{"compound": "model SiOCH: methylated a-SiO₂, 2.8 Si-CH₃ nm⁻², 1.4 OH nm⁻²", "system": "tricarbonyl(trimethylenemethane)ruthenium adsorbed on a full inhibitor layer of pivalic acid (bound by tBuCOOH + OH* → C5H9O2* + H2O; 0.7 per nm²), 1.45 nm² supercell", "method": "transition-state theory on ωB97M-V//r2SCAN+rVV10", "remark": "not checked against measurements; one patch of a glass that a learned potential made; the slab may have a lower form; with estimated vibrations", "log10 of the molecular desorption rate constant in s⁻¹ at 150 °C": 11.9, "log10 of the molecular desorption rate constant in s⁻¹ at 250 °C": 13.0}
{"compound": "silicon (100) surface, 2×1 dimer reconstruction, with one hydrogen atom on each dimer atom", "system": "(cyclopentadienyl)tris(dimethylamido)hafnium adsorbed, 1.18 nm² supercell", "method": "transition-state theory on ωB97M-V//r2SCAN+rVV10", "remark": "not checked against measurements", "log10 of the molecular desorption rate constant in s⁻¹ at 150 °C": 10.5, "log10 of the molecular desorption rate constant in s⁻¹ at 250 °C": 12.2}
{"compound": "a-HfO₂ slab with 6.7 surface OH per nm²", "system": "methoxo(methyl)bis(methylcyclopentadienyl)hafnium adsorbed on a full inhibitor layer of bis(dimethylamino)dimethylsilane (bound by SiMe2(NMe2)2 + H* → SiC4H12N* + C2H7N; 1.7 per nm²), 1.19 nm² supercell", "method": "transition-state theory on optB88-vdW//r2SCAN+rVV10", "remark": "not checked against measurements; one patch of a glass that a learned potential made; with estimated vibrations", "log10 of the molecular desorption rate constant in s⁻¹ at 150 °C": 8.5, "log10 of the molecular desorption rate constant in s⁻¹ at 250 °C": 10.4, "log10 of the molecular desorption rate constant in s⁻¹ at 350 °C": 11.8}
{"compound": "amorphous Si3N4 with 4.3 NH2 and 4.3 NH per nm²", "system": "tricarbonyl(trimethylenemethane)ruthenium adsorbed on a full inhibitor layer of dichlorodimethylsilane (bound by SiMe2Cl2 + H* → SiC2H6Cl* + HCl; 2.6 per nm²), 1.16 nm² cell", "method": "transition-state theory on ωB97M-V//r2SCAN+rVV10", "remark": "not checked against measurements; one patch of a glass that a learned potential made; the slab has a lower form; with estimated vibrations", "log10 of the molecular desorption rate constant in s⁻¹ at 150 °C": 11.6, "log10 of the molecular desorption rate constant in s⁻¹ at 250 °C": 12.8}
{"compound": "Cu₂O(100) with 5.6 bridging OH/nm² (model of native copper oxide)", "system": "HfCl4 adsorbed on a full inhibitor layer of butanethiol (bound by BuSH + OH* → C4H9S* + H2O; 5.6 per nm²), less one molecule per cell,, 1.43 nm² supercell", "method": "transition-state theory on r2SCAN+rVV10", "remark": "not checked against measurements; with estimated vibrations", "log10 of the molecular desorption rate constant in s⁻¹ at 150 °C": 12.9}
{"compound": "bare Ru(0001) slab", "system": "tetrakis(dimethylamido)hafnium adsorbed on a full inhibitor layer of hexanethiol (bound by HexSH → C6H13S* + ½ H2; 5.7 per nm²), 1.57 nm² supercell", "method": "transition-state theory on optB88-vdW//r2SCAN+rVV10", "remark": "not checked against measurements; with estimated vibrations", "log10 of the molecular desorption rate constant in s⁻¹ at 150 °C": 12.4}
{"compound": "bare W(110)", "system": "Mo(CO)6 adsorbed on a full inhibitor layer of butanal (bound by butanal → C4H7O* + ½ H2; 4.0 per nm²), less one molecule per cell,, 1.48 nm² cell", "method": "transition-state theory on rev-vdW-DF2//r2SCAN+rVV10", "remark": "not checked against measurements; with estimated vibrations", "log10 of the molecular desorption rate constant in s⁻¹ at 150 °C": 12.5}
{"compound": "amorphous WO₃, OH coverage 4.1 nm⁻² (native WOx model)", "system": "MoO2Cl2 adsorbed on a full inhibitor layer of butanethiol (bound by BuSH + OH* → C4H9S* + H2O; 4.1 per nm²), 1.46 nm² supercell", "method": "transition-state theory on rev-vdW-DF2//r2SCAN+rVV10", "remark": "not checked against measurements; one patch of a glass that a learned potential made; with estimated vibrations", "log10 of the molecular desorption rate constant in s⁻¹ at 250 °C": 12.4}
{"compound": "a-Ta₂O₅ slab with 4.7 surface OH per nm²", "system": "MoCl5 adsorbed on a full inhibitor layer of (dimethylamino)trimethylsilane (bound by SiMe3(NMe2) + H* → SiC3H9* + C2H7N; 3.9 per nm²), less one molecule per cell,, 1.27 nm² supercell", "method": "transition-state theory on r2SCAN+rVV10", "remark": "not checked against measurements; one patch of a glass that a learned potential made; the slab has a lower form; with estimated vibrations", "log10 of the molecular desorption rate constant in s⁻¹ at 250 °C": 12.9}
{"compound": "amorphous Al2O3 with 7.2 OH per nm²", "system": "tris(dimethylamino)(methyl)silane adsorbed, 1.11 nm² cell", "method": "transition-state theory on rev-vdW-DF2//r2SCAN+rVV10", "remark": "not checked against measurements; one patch of a glass that a learned potential made; the slab has a lower form", "log10 of the molecular desorption rate constant in s⁻¹ at 150 °C": 11.5}
{"compound": "m-ZrO₂(1̄11) hydroxylated with 4.5 bridging OH nm⁻²", "system": "tetrakis(dimethylamido)hafnium adsorbed on a full inhibitor layer of acetic acid (bound by AcOH + OH* → C2H3O2* + H2O; 4.5 per nm²), less one molecule per cell,, 1.33 nm² supercell", "method": "transition-state theory on optB88-vdW//r2SCAN+rVV10", "remark": "not checked against measurements; with estimated vibrations", "log10 of the molecular desorption rate constant in s⁻¹ at 150 °C": 11.5}
{"compound": "bare Cu(111)", "system": "H2 adsorbed on a full inhibitor layer of butylphosphonic acid (bound by BuPO3H2 → PC4H10O3* + ½ H2; 5.4 per nm²), 1.48 nm² cell", "method": "transition-state theory on optB88-vdW//r2SCAN+rVV10", "remark": "r2SCAN+rVV10 missed its lab check on layers' densities and losses; includes a rearrangement of the surface", "log10 of the molecular desorption rate constant in s⁻¹ at 150 °C": 11.7, "log10 of the molecular desorption rate constant in s⁻¹ at 250 °C": 11.6, "log10 of the molecular desorption rate constant in s⁻¹ at 350 °C": 11.5, "log10 of the molecular desorption rate constant in s⁻¹ at 450 °C": 11.5}
{"compound": "TiN (100), bare", "system": "(1-ethyl-1,4-cyclohexadiene)(ethylbenzene)ruthenium adsorbed on a full inhibitor layer of butylphosphonic acid (bound by BuPO3H2 → PC4H10O3* + ½ H2; 5.6 per nm²), less one molecule per cell,, 1.78 nm² supercell", "method": "transition-state theory on optB88-vdW//r2SCAN+rVV10", "remark": "not checked against measurements; its electronic state is in doubt; with estimated vibrations", "log10 of the molecular desorption rate constant in s⁻¹ at 150 °C": 11.1, "log10 of the molecular desorption rate constant in s⁻¹ at 250 °C": 12.7}
{"compound": "OH-terminated wz-CoO(0001), 5.7 bridge-bonded OH per nm², a model for cobalt's native oxide", "system": "tetrakis(dimethylamido)hafnium adsorbed on a full inhibitor layer of acetic acid (bound by AcOH + OH* → C2H3O2* + H2O; 5.7 per nm²), 1.40 nm² supercell", "method": "transition-state theory on optB88-vdW//r2SCAN+rVV10", "remark": "not checked against measurements; this method nearly closes the oxide's gap; with estimated vibrations", "log10 of the molecular desorption rate constant in s⁻¹ at 150 °C": 11.6, "log10 of the molecular desorption rate constant in s⁻¹ at 250 °C": 13.0}
{"compound": "bare Mo(110) slab", "system": "HfCl4 adsorbed on a full inhibitor layer of butanethiol (bound by BuSH → C4H9S* + ½ H2; 5.9 per nm²), 1.54 nm² supercell", "method": "transition-state theory on optB88-vdW//r2SCAN+rVV10", "remark": "not checked against measurements; with estimated vibrations", "log10 of the molecular desorption rate constant in s⁻¹ at 150 °C": 12.5}